Calculated properties

reconstructed bare monoclinic HfO2(001) with O then replaced by S at 8.5 per nm², recoil ejection of HfS4 from the surface, outward-normal kick to the whole HfS4 group incl. shared ligands, 2 Hf-O and 7 S-Hf bonds to the surface, Hf 1.38 Å below the highest atom, 1.06 nm² cell, 0 K, one trajectory, 17.59 eV recoil, departing fragment = kicked atoms plus ligands that stayed on them, minus any that broke away by r2SCAN molecular dynamics => greatest force pulling the departing fragment back 9.62 eV/Å, rise of the departing fragment at the greatest force 0.68 Å
fluorinated α-Al2O3(1-102), with 8.2 terminal F and 8.2 bridging F per nm², recoil ejection of AlF from the surface, kick along the outward normal to the group AlF as a whole with ligands that it shared with its neighbours, which has 5 Al-O and 2 F-Al bonds to the surface and whose Al lies 3.19 Å below the highest atom, 1.22 nm² cell at 0 K, one trajectory after a recoil of 21.16 eV, the departing fragment being the kicked atoms with any ligands that hung on them, less any that have broken away by r2SCAN molecular dynamics => greatest force pulling the departing fragment back 10.47 eV/Å, rise of the departing fragment at the greatest force 0.80 Å